brookite SnO2, stress-free, space group Pbca by r²SCAN+rVV10 (remark: not checked against measurements; the brookite cell's phonons weren't tested) -> mean tin–ligand distance 2.060 Å, effective coordination number (ECN) of tin 6
brookite TiO₂ with 7 Ti replaced by Sn in a cell of 8 formula units, one quasi-random cell, stress-free, space group P1 by r²SCAN+rVV10 (remark: not checked against measurements; the brookite cell's phonons weren't tested) -> mean tin–ligand distance 2.058 Å, effective coordination number (ECN) of tin 6, mean titanium–ligand distance 1.970 Å, effective coordination number (ECN) of titanium 5.9
brookite TiO₂ with 2 Ti replaced by Sn in a cell of 8 formula units, one quasi-random cell, stress-free, space group Pc by r²SCAN+rVV10 (remark: not checked against measurements; the brookite cell's phonons weren't tested) -> mean tin–ligand distance 2.044 Å, effective coordination number (ECN) of tin 6, mean titanium–ligand distance 1.946 Å, effective coordination number (ECN) of titanium 5.7